DFT results

formula, symmetry, case, functional, remark, energy of substitution [eV]
CaSr3F8, I4/mmm, "Bi substitutional on Ca, 1 out of 4", N12, doubtful: it includes the strain energy of another functional's geometry, 7.45